Calculated properties

At the r2SCAN+rVV10 level, P63/mmc SrIn2P2(0001) on F-43m BAs(111)B shows a work of separation W_sep of 1.93 J m⁻², a shortest interatomic distance across the interface of 1.92 Å and an interface dipole potential of -0.68 eV.
According to r2SCAN with HSE06 band edges, 4H-SiC(0001) with a C49-TiSi2 overlayer (remark: this method failed its lab check) has a φ_Bn of 1.02 eV and a φ_Bp of 2.11 eV.
At the r2SCAN+rVV10 level, Pm-3m TmTl(100) on Fd-3m ZnAl2O4(100) (remark: this method failed a lab check: work of separation) shows a work of separation W_sep of 4.52 J m⁻².
According to r2SCAN with HSE06 band edges, AlN(10-10) with an IrSi overlayer (remark: this method failed its lab check) has a φ_Bn of 2.38 eV and a φ_Bp of 3.23 eV.